Computed values

1T-iron(II) chloride, isolated sheet, 4L / PW91 / net spin moment 1.3 μ_B/atom